Simulation summary

Au substituting for Zr in amorphous Ru50Zr50, site-averaged | PBEsol on r2SCAN geometries (remark: not checked against measurements; a learned potential made the glass; only 1 site gave a value; sites were chosen for an easy hop of the host's atom) | defect-pair binding energy with a neighbouring V_Zr (positive: attractive, negative: repulsive) 0.16 eV
Ir on Zr's site in amorphous Zr41Si11N48, mean over sites | RPBE on r2SCAN geometries (remark: not checked against measurements; a learned potential made the glass; some hops don't start from their lowest state; only 1 site gave a value; sites were chosen for an easy hop of the host's atom) | defect-pair binding energy with a neighbouring V_Zr (positive: attractive, negative: repulsive) -1.12 eV | excess activation energy of vacancy-mediated hopping over Zr's own (hop barrier difference less vacancy binding) -1.03 eV
Pd substituting for Zr in amorphous Ru50Zr50, site-averaged | RPBE on r2SCAN geometries (remark: not checked against measurements; a learned potential made the glass; only 1 site gave a value; sites were chosen for an easy hop of the host's atom) | defect-pair binding energy with a neighbouring V_Zr (positive: attractive, negative: repulsive) 0.06 eV